{"formula": "non-crystalline InGaZnO4", "case": "O atom (bonded to 1 In and 3 Zn; 3.30 Å from the defect) at interstitial H (charge -1; as a hydroxyl; nearest metals Ga at 2.4 Å, Zn at 2.6 Å, In at 2.8 Å, Ga at 3.1 Å and Zn at 3.3 Å)", "xc": "LAK on r2SCAN geometries", "remark": "such values missed their lab check; a learned potential made the glass; metals trap two of the electrons, and in HSE06 such forms are almost never as stable as charge +1; includes a lasting rearrangement of the glass", "¹⁷O quadrupole coupling C_Q (eQV_zz/h) [MHz]": -1.60}